First-principles data

Calculations on monoclinic manganese rhodium telluride Mn$_2$RhTe$_6$ in C2/m with r2SCAN+rVV10 yield a barrier to sliding of 5.63 meV/Å² and a barrier to sliding, at the harder gap if there are two of 5.63 meV/Å².
Calculations on triclinic Mn$_7$As$_{10}$O$_{18}$Cl$_8$ in P$\bar{1}$ with r2SCAN+U+rVV10 yield a barrier to sliding of 4.55 meV/Å².
Calculations on monoclinic lead niobium telluride PbNbTe$_6$ in C2/m with r2SCAN+rVV10 yield a barrier to sliding of 5.28 meV/Å² and a barrier to sliding, at the harder gap if there are two of 5.28 meV/Å².
Calculations on rhombohedral indium selenide In$_3$Se$_4$ in R$\bar{3}$m with r2SCAN+rVV10 yield a barrier to sliding of 1.62 meV/Å² and a barrier to sliding, at the harder gap if there are two of 1.62 meV/Å².
Calculations on FeVTe2 in P21/c with r2SCAN+rVV10 yield a barrier to sliding of 4.45 meV/Å² and a barrier to sliding, at the harder gap if there are two of 4.45 meV/Å².
With r2SCAN+rVV10, we obtain for VTe2 in P-3m1 a barrier to sliding of 3.19 meV/Å² and a barrier to sliding, at the harder gap if there are two of 3.19 meV/Å².
With r2SCAN+D4, we obtain for monoclinic TiGeTe$_4$ in P2/m a barrier to sliding of 1.58 meV/Å² and a barrier to sliding, at the harder gap if there are two of 1.58 meV/Å².
With r2SCAN+D4, we obtain for β-arsenic tritelluride in R$\bar{3}$m a barrier to sliding of 2.09 meV/Å² and a barrier to sliding, at the harder gap if there are two of 2.09 meV/Å².
Calculations on monoclinic hafnium tantalum selenide HfTaSe$_4$ in C2/m with r2SCAN+D4 yield a barrier to sliding of 1.93 meV/Å² and a barrier to sliding, at the harder gap if there are two of 1.93 meV/Å².
Calculations on monoclinic lead manganese oxide Pb$_2$Mn$_3$O$_8$ in C2/m with r2SCAN+U+rVV10 yield a barrier to sliding of 18.44 meV/Å².
Calculations on rhombohedral platinum telluride PtTe in R$\bar{3}$m with rev-vdW-DF2 yield a barrier to sliding of 13.51 meV/Å² and a barrier to sliding, at the harder gap if there are two of 13.51 meV/Å².
With r2SCAN+rVV10, we obtain for rhombohedral antimony(III) telluride in R$\bar{3}$m a barrier to sliding of 2.81 meV/Å².